First-principles data

Formula; Space group; Theory; Mean Bader basin volume V_Bader of Ca [Å³]; Mean Bader basin volume V_Bader of Y [Å³]; Mean Bader basin volume V_Bader of Ir [Å³]; Mean Bader basin volume V_Bader of Pd [Å³]
CaIrPdY; F-43m; r2SCAN meta-GGA; 12.2; 14.8; 29.8; 24.3